Simulation summary

compound, space group, system, method, remark, result
monoclinic AuBa2As2, C2/m, 197Au Mössbauer effect, r2SCAN+rVV10, -, Au quadrupole splitting 4.85 mm/s; zz component of the Au electric-field-gradient tensor in its principal axis system 45.0 ×10²¹ V/m²; gold electric field gradient (EFG) asymmetry parameter 0.31
FeCuSb, C2/m, -, r2SCAN with spin–orbit coupling, -, m_orb(Fe) for M ∥ [1 0 −0.31] 0.090 Bohr magnetons; m_orb(Sb) for M ∥ [1 0 −0.31] 0.003 Bohr magnetons; m_orb(Fe) for M ∥ b 0.083 Bohr magnetons; m_orb(Sb) for M ∥ b 0.001 Bohr magnetons
tetragonal CuPtMg4, I422, -, r2SCAN, -, zz component of the Pt electric-field-gradient tensor in its principal axis system -21.3 ×10²¹ V/m²; platinum electric field gradient (EFG) asymmetry parameter 0.00
amorphous Al0.9Si0.1O1.55 on Si, -, -, r2SCAN, a learned potential made the glass; this method failed its lab check, insulator mass density ρ 2.859 g/cm³; ε_inf (insulator) 2.587
tetragonal Ni4ZrP2, P4_2/mnm, -, r2SCAN, -, lowest plasmon energy ħω_pl 19.99 eV
orthorhombic MnBiS2Cl, Pnma, -, r2SCAN with spin–orbit coupling, -, anisotropy constant K 0.26 MJ/m³; anisotropy energy E_ani 0.18 meV per magnetic atom
hexagonal In3PtY3Ge2, P-62m, -, r2SCAN, -, zz component of the Pt electric-field-gradient tensor in its principal axis system -0.79 ×10²¹ V/m²; platinum electric field gradient (EFG) asymmetry parameter 0.00
orthorhombic Ba3SiO, Imma, hole carriers, HSE06 with spin–orbit coupling, -, Seebeck coefficient at 300 K and a carrier concentration of 1e+18 cm⁻³ 357 uV/K; Seebeck coefficient at 300 K and a carrier concentration of 1e+19 cm⁻³ 179 uV/K; Seebeck coefficient at 300 K and a carrier concentration of 1e+20 cm⁻³ 84 uV/K; Seebeck coefficient at 300 K and a carrier concentration of 1e+21 cm⁻³ 44 uV/K
CaLaFeO4, I4mm, -, r2SCAN with spin–orbit coupling, -, iron orbital moment m_orb for S ∥ c 0.016 Bohr magnetons; m_orb(Fe) for M ∥ [110] 0.016 Bohr magnetons
Zn2GaO2N, Cmc21, "Ga vacancy, in equilibrium with the phases into which the crystal would decompose", r2SCAN with HSE06 band edges, -, E_form at the VBM (q = +3) 2.60 eV
AuSb2 on Si(111), -, -, r2SCAN, -, interface energy per unit area 0.55 J m⁻²
Lu2Ru0.5Ti1.5O7, Fd-3m, substitutionally disordered alloy, r2SCAN, -, mean magnitude of ms(Ru) inside atomic spheres 1.20 Bohr magnetons
tetragonal Bi3AuPd4Sr2, P-4m2, -, r2SCAN+rVV10, -, magnitude of the Au quadrupole coupling constant 163 MHz; frequency of the uppermost Au NQR line 81.3 MHz
tetragonal FeZr4, I4/m, -, r2SCAN with spin–orbit coupling, -, iron orbital moment m_orb for S ∥ c 0.029 Bohr magnetons; orbital magnetic moment of zirconium with spins along the a axis -0.010 Bohr magnetons; orbital magnetic moment of iron with spins along the a axis 0.029 Bohr magnetons
monoclinic AuY6P2Se3, C2/m, 197Au Mössbauer effect, r2SCAN, -, Au quadrupole splitting 1.93 mm/s; zz component of the Au electric-field-gradient tensor in its principal axis system 16.7 ×10²¹ V/m²; gold electric field gradient (EFG) asymmetry parameter 0.73
orthorhombic Pt2Mg8Si, Immm, -, r2SCAN, -, zz component of the Pt electric-field-gradient tensor in its principal axis system -8.52 ×10²¹ V/m²; platinum electric field gradient (EFG) asymmetry parameter 0.24
triclinic Fe2BaKCl8, P-1, -, HSE06, -, largest sphere-integrated Fe moment magnitude 4.08 Bohr magnetons; largest sphere-integrated Cl moment magnitude 0.16 Bohr magnetons
CrNi5, Amm2, -, r2SCAN, -, energy above the convex hull 62 meV/atom; atomization energy per atom 4.40 eV atom⁻¹; D(EF) 1.31 per eV per atom; Sommerfeld constant without mass enhancement 18.48 mJ/(mol K²); ρ 8.78 g/cm³
rhombohedral AuAgPd2Ca4, R-3m, 197Au Mössbauer effect, r2SCAN, -, Au quadrupole splitting 0.11 mm/s
PdPtAuAl, P4mm, -, r2SCAN, -, zz component of the Au electric-field-gradient tensor in its principal axis system 0.87 ×10²¹ V/m²; gold electric field gradient (EFG) asymmetry parameter 0.00; magnitude of the Au quadrupole coupling constant 11.5 MHz; frequency of the uppermost Au NQR line 5.74 MHz
R-3m CuInO2(01-12) on Fm-3m PbSe(110), -, -, r2SCAN+rVV10 with HSE06 band edges, this method missed its lab check, conduction band offset Ec(CuInO2) − Ec(PbSe) 0.76 eV
monoclinic Ni4VGe, C2/m, -, r2SCAN with spin–orbit coupling, -, anisotropy constant K 0.18 MJ/m³; anisotropy energy E_ani 0.075 meV per magnetic atom
CsErZnSe3, Cmcm, "Mn on Zn's site, in the growth that favours it most", r2SCAN+rVV10 with HSE06 band edges, -, E_form at the VBM (q = +1) -0.10 eV; E_form at the VBM (q = 0) 0.02 eV
hexagonal Ca3CoC3N3, P6_3/m, at 300 K, r2SCAN, -, lattice thermal conductivity 2.6 W m-1 K-1; isotope-pure lattice thermal conductivity (LTC) 2.7 W m-1 K-1; lattice thermal conductivity at a crystallite size of 100 nm 2.1 W m-1 K-1; thermal diffusivity due to phonons 1.3 mm²/s; heat-capacity-weighted anharmonic linewidth (% of frequency) 2.6